First-principles data

Compound; Symmetry; Functional; Remark; Formation energy per atom [eV atom⁻¹]; expt.
monoclinic Cd₂Hg₂ZnSe₅; Cm; r²SCAN; -; -0.57; -
SrMgAu2In2; P-3m1; r²SCAN+SOC; -; -0.60; -
monoclinic Sc₆Sn₂SiTe₃; C2/m; PET-OMAD-S (machine-learned potential); -; -0.94; -
tetragonal HfV₂N; P4/nmm; PET-OMat-S (machine-learned potential); -; -0.91; -
rhombohedral AgInSe₂; R3̄m; PBEsol; -; -0.33; AgInSe2 (I-42d): formation enthalpy -241.8 kJ/mol, or -0.6265 eV/atom
B19 TiPt; -; r²SCAN+D3(BJ)-ATM+SOC; -; -1.00; -
tetragonal Sc₂Au₃Ag; P4mm; HSE06; doubtful: it includes the strain energy of another functional's geometry; -0.74; -
LiBaBO3; C2/m; LDA; doubtful: it includes the strain energy of another functional's geometry; -2.81; -
tetragonal In₄As₂PSb; I4̄; MS1; -; -0.20; -
Mg4ZnO5; R3m; SevenNet-l3i5 (machine-learned potential); -; -2.37; -
orthorhombic LiAlH₂; Cmcm; r²SCAN; -; -0.11; -
RbIrS2; R3m; PET-OMat-S (machine-learned potential); -; -0.66; -